DFT results

compound & symmetry & system & method & remark & frequency of the lowest phonon-scattering resonance, sharp or broad, determined from scattering phase shifts [THz] \\
\hline
wurtzite AlN & P63mc & Ta on Al's site, charge +2 & HSE06 (partly with r²SCAN force constants) + T-matrix & not checked against measurements; the defect's scattering is probably a little low; a charged defect's resonance can depend on the cell's size & 3.3 \\
monoclinic gallium(III) oxide & - & point defect Ni_i, charge +2, 2 unpaired electrons & r²SCAN + T-matrix & not checked against measurements; the defect's scattering is probably a little low; a charged defect's resonance can depend on the cell's size; leaves out scattering by the defect's spin or reorientation & 2.7 \\
4H-SiC & P63mc & Co on C's site, 4H polytype, quasi-cubic (k) C site, charge -1, Co relaxed off the site, like an interstitial beside a vacancy & r²SCAN + T-matrix & not checked against measurements; the defect's scattering is probably a little low; a charged defect's resonance can depend on the cell's size & 5.3 \\
magnesia & Fm-3m & point defect As_i, charge -1 & r²SCAN + T-matrix & not checked against measurements; the defect's scattering is probably a little low; a charged defect's resonance can depend on the cell's size & 3.0 \\
ZnInGaO4 & R3m & Si on In's site, ordered model, charge +1 & PBEsol (partly with r²SCAN force constants) + T-matrix & not checked against measurements; the defect's scattering is probably a little low; a charged defect's resonance can depend on the cell's size; the real, disordered material conducts heat much less well & 2.4 \\
zinc-blende GaAs & F-43m & interstitial Mn, charge +2, 5 unpaired electrons & r²SCAN + T-matrix & not checked against measurements; the defect's scattering is probably a little low; a charged defect's resonance can depend on the cell's size; leaves out scattering by the defect's spin or reorientation & 3.5 \\
wurtzite gallium(III) nitride & - & point defect As_N, charge +1, 1 unpaired electron & PBEsol (partly with r²SCAN force constants) + T-matrix & not checked against measurements; the defect's scattering is probably a little low; a charged defect's resonance can depend on the cell's size; leaves out scattering by the defect's spin or reorientation; rough, as its electronic state depends on the k-points; sensitive to a small gap between the defect's levels & 3.0 \\